Computed values

compound; space group; system; theory; off-centre shift of hydrogen relative to the lattice site [angstrom]
zinc-blende GaAs; F-43m; point defect H_As, charge -2, H relaxed off the site, like an interstitial beside a vacancy; DFT-r2SCAN; 1.16
monoclinic Ga2O3; -; point defect H_O, threefold (two tetrahedral Ga neighbors) O site, charge +1; DFT-r2SCAN; 0.31
zinc-blende GaP; F-43m; point defect H_P, neutral, H relaxed off the site, like an interstitial beside a vacancy; DFT-r2SCAN; 1.23
ZnInGaO4; R3m; point defect H_O, ordered model, (1 Ga + 3 Zn)-coordinated O site, charge +1; DFT-r2SCAN; 0.39
3C-SiC; -; point defect H_C, neutral, 1 unpaired electron, H relaxed off the site; DFT-r2SCAN; 0.95
m-ZrO2; -; point defect H_O, threefold O site, charge +1; DFT-r2SCAN; 0.06